Computed values

crystal  system  functional  remark  XPS chemical shift of Ni 2p3/2 from the substrate component [eV]  initial-state component of the Ni 2p3/2 binding energy shift with respect to the substrate line [eV]  final-state term of ΔE_B(Ni 2p3/2) relative to the substrate peak [eV]
bare NiSi(010), in the setting Pnma, whose b is the shortest axis  surface Ni atom (bonded to 5 Si, and to Ta of the adsorbate; level with the adsorbate-free surface's top heavy atom) beside intact adsorbed TaCl5, coverage 0.89 per nm²  r²SCAN ΔSCF on r²SCAN+rVV10 geometries  its lab check passed, but had no case like this; the thin slab distorts; the surface is metastable, as it has a lower form; at best metastable, as a reacted form is lower  -0.13  -0.04  -0.09